DFT results

| Formula | Symmetry | Case | Theory | Result |
|---|---|---|---|---|
| ZrNH | Pmmn | - | the learned potential PET-MAD, at its own relaxed structure and not DFT's | MLIP-optimized volume 11.81 Å³ per atom; formation energy after relaxation with a machine-learned potential only -1.139 eV per atom; energy relative to competing phases after MLIP-only relaxation 160 meV atom⁻¹ |
| BaPbP2S6 | Pc | - | r2SCAN meta-GGA | crystal density 3.92 g cm⁻³; energy above the convex hull of competing phases 6 meV atom⁻¹; cohesive energy of the solid 3.90 eV per atom |
| MoPoTe2 | Pmm2 | - | r2SCAN+rVV10 | crystal density 7.90 g cm⁻³; energy above the convex hull of competing phases 94 meV atom⁻¹; cohesive energy of the solid 3.51 eV per atom; Fermi-level density of states 0.32 per eV per atom |
| BiMgO4B | Pnma | - | HSE06 hybrid DFT | high-frequency dielectric constant 4.05; lowest Γ-point optical vibrational wavenumber 53 1/cm; wavenumber of the highest vibrational mode at the Brillouin zone center with TO–LO splitting 1395 1/cm |
| Cu2SiTe2S | Cc | - | r2SCAN+rVV10 | formation energy from the elements -0.22 eV per atom |
| In2Ca3N3 | I4/mmm | - | r2SCAN+rVV10 | formation energy from the elements -0.69 eV per atom |
| ScLi3Sb2 | P-3m1 | - | r2SCAN meta-GGA | formation energy from the elements -0.85 eV per atom |
| Zn2Li3NaCl8 | P1 | - | r2SCAN meta-GGA | r2SCAN-calculated ε_inf 2.52 |
| CaF2-type Ga2Pt | - | - | r2SCAN meta-GGA | mean absorption cross section per unit volume of a small sphere in water at wavelengths from 700 to 1350 nm 1.6 μm² per μm³; mean absorption cross section per unit volume of a small sphere in water at wavelengths from 400 to 700 nm 31.1 μm² per μm³ |
| ZnBi2Cs2S5 | Pnma | - | HSE06 hybrid DFT | theoretical band gap 2.40 eV |
| K2NaPO4 | I-4 | gap: HSE06, wavelength: 589, thickness: 500 | an independent-particle absorption spectrum (r2SCAN+rVV10, shifted to HSE06's gap) | Abbe number (ν_d) 71.5 |
| PtNiW | Imm2 | - | DFT (PBEsol) | phonon-limited resistivity along the most conductive direction at 300 K 10.61 μΩ cm; maximum-to-minimum directional resistivity ratio 3.58; ρ_ph(77 K) from Ziman's resistivity formula 2.56 μΩ cm; temperature coefficient of resistivity (TCR) due to electron-phonon scattering at 300 K 0.36 % per K; τ_Drude(300 K) 10.3 fs; Drude plasma frequency ω_p from PBEsol 5.32 eV |
| Rh6GeBiAs3 | P-6m2 | - | r2SCAN meta-GGA | theoretical band gap 0.00 eV |
| SrZnS4C4N4 | C2 | - | r2SCAN meta-GGA | r2SCAN-calculated ε_inf 3.04 |
| CuBa2SbF2 | R3m | - | r2SCAN+rVV10 with independent particles and HSE06's gap | independent-particle electronic dielectric constant 6.85; theoretical maximum solar cell efficiency for a film 500 nm thick 15.8 %; optical absorption coefficient α at 589 nm 2.71 per μm |
| rock-salt ZrN | Fm-3m | - | PBEsol, harmonic | lowest zone-centre optic phonon wavenumber calculated with PBEsol (negative when imaginary) 500 1/cm; highest Γ-point phonon frequency without LO-TO splitting (PBEsol) 500 1/cm; min ω_ph(q) over cell-doubling q (PBEsol, < 0 if imaginary) 164 1/cm; most negative phonon frequency (PBEsol, 0 if no imaginary modes) 0 1/cm; PBEsol highest phonon frequency ω_max 525 1/cm; PBEsol mean phonon frequency ⟨ω⟩ 338 1/cm |